- amorphous Al2O3 between W(110) electrodes with 6.2 more O per nm², O atom (bonded to 3 Al at 1.82 to 1.88 Å; 2.8 Å from the defect's centre; 3.3 Å into the amorphous Al2O3 from the electrode's outer plane) at interstitial O (1.3 Å outside the electrode's outer plane) in a stack: LAK ΔSCF on r2SCAN geometries (remark: atoms' shifts narrowly missed their lab check; one small model of the interface; the stack has a lower, rebuilt form; the oxide's binding energies are probably too high) O 1s BE (vs. EF, calibrated to one measured line) 531.69 eV
- periclase (MgO), point defect Ga(Mg), net charge +1 e: PBEsol (partly with r2SCAN force constants) + T-matrix (remark: not checked against measurements; the defect's scattering is probably a little low; a charged defect's resonance can depend on the cell's size) lowest-lying phonon scattering resonance frequency, phase-shift derived, sharp or broad 5.9 THz
- Hf0.5Zr0.5O2 (Pca2₁) doped with Ti at 12.5% of the cation sublattice, (001) film, 0% biaxial strain, Hf14Zr14Ti4O64 SQS cell, homogeneous polarization switching via Pbcm with O crossing the cation planes: DFT (PBEsol) (remark: the same calculation in r2SCAN+rVV10 missed its lab check; real films switch at far lower fields) Ec (intrinsic, max. path slope, forward) 14.2 MV/cm, backward intrinsic coercive field (maximum-slope estimate from the switching path) 14.3 MV/cm
- clean amorphous Al2O3, surface Al atom (bonded to 5 O; 2.4 Å below the adsorbate-free surface's top heavy atom) beside reacted acetylacetone (enol) (split into C5H7O2 (on Al) and H (on O)), adsorption density 0.90 nm⁻²: r2SCAN ΔSCF on r2SCAN+rVV10 geometries (remark: one small patch, and a learned potential made the glass; its calibration, in a metal, may not carry over; other products may be lower) Al 2p3/2 binding energy (referenced to the vacuum level of the adsorbate-free surface, calibrated to one measured line) 80.05 eV
- added Mn atom in a-SiN:H (H content 20 at.%), q = 0, cell-to-cell mean: r2SCAN meta-GGA (remark: the glass is a bond-switching model) QTAIM charge of Mn at the transition state of migration 1.29 e, total magnetic moment at the transition state of migration 5 μB, distance between Mn and the closest neighboring atom in the activated state of migration 1.80 Å, strain energy of the glass at the transition state of migration 6.07 eV
- bare monoclinic HfO2(-111), N atom (bonded to 2 C and Hf) of intact adsorbed HfCp(NMe2)3, coverage 0.76 per nm²: r2SCAN ΔSCF on r2SCAN+rVV10 geometries (remark: not checked against measurements) N 1s CLS referenced to N bonded to 2 C and Hf in free CpHf(NMe2)3, average of 3 like atoms -0.43 eV, initial state contribution to the N 1s XPS shift relative to N bonded to 2 C and Hf in HfCp(NMe2)3 vapour, mean of 3 such atoms 0.59 eV, screening part of the nitrogen 1s chemical shift, ref. N bound to 2 C and Hf in gaseous (C5H5)Hf(NMe2)3, averaged over 3 such atoms -1.02 eV
- ScN (space group Fm-3m), in tension along [111], other stresses relaxed: r2SCAN meta-GGA (remark: past the first instability in r2SCAN) lateral strain normal to both the tensile axis and [1-10] at 10% elongation -1.1 %, lateral strain normal to both the tensile axis and [1-10] at 12.5% elongation -1.2 %, lateral strain normal to both the tensile axis and [1-10] at 15% elongation -1.3 %, lateral strain normal to both the tensile axis and [1-10] at 17.5% elongation -1.3 %, lateral strain normal to both the tensile axis and [1-10] at 20% elongation -1.3 %, lateral strain normal to both the tensile axis and [1-10] at 22.5% elongation -1.2 %
- adsorbate-free CoSi2(111) cut to expose an intact Si-Co-Si sandwich layer, W atom (in Cl5W; bonded to 5 Cl, and to Co and Si of the surface) of reacted WCl6 (split into Cl5W (on Co and Si) and Cl (on Si)), adsorption density 0.91 nm⁻²: RPBE ΔSCF on r2SCAN+rVV10 geometries (remark: not checked against measurements; other products may be lower; less sure for a transition metal in a compound) W 4f7/2 BE shift from W with 6 bonded Cl neighbors in WCl6 vapor (WF of the adsorbate-free surface added) -5.20 eV
- S diffusion in bulk Rh: RPBE (remark: the same calculation in r2SCAN missed its lab check) Q (formation + migration) 2.07 eV
- inward diffusion of O on N-terminated ε-TaN (10-11), 1.2 O/nm², most stable surface site → most stable subsurface site within the top 2.15 Å: BEEF-vdW + harmonic transition-state theory on rescaled rev-vdW-DF2 geometries and vibrations (remark: not checked against measurements) log₁₀[k(200 °C)/s⁻¹] -16.2, log₁₀[k(300 °C)/s⁻¹] -11.2, log₁₀[k(400 °C)/s⁻¹] -7.7
- CoAl(001)/PbTiO3(001)/CoAl(001) capacitor (P4mm film, Co-terminated electrodes) under short-circuit boundary conditions, 16 cation planes thick, ending in TiO2 below and PbO above, CsCl-type CoAl strained to fit the film, abrupt single-domain model, at the top electrode: r2SCAN+rVV10 (remark: this method missed its lab check; carriers spilled into the film in r2SCAN+rVV10, so barriers and fields reflect a pinned band edge, not the interface; sensitive to spin; includes any change in the interface's bonding) n-type Schottky barrier for P away from the electrode relative to P toward it 0.78 eV, λ_eff of the electrode/film interface 0.047 Å
- monoclinic ZrO2, nearest-neighbor Mg(Zr)–V(O) pair, charge +1, spin 1/2, on the O site with 3 Zr at a mean 2.09 Å, about C1 symmetry, nucleus: Zr with 7 O at 2.04 to 2.28 Å, 4.64 Å from the atom with the most spin: DD-PBE0 on HSE06 geometries (remark: this charge is never the stable one; the isotropic part lacks core polarization) ⁹¹Zr dipolar hyperfine term T (A∥ = a_iso + 2T) -1.12 MHz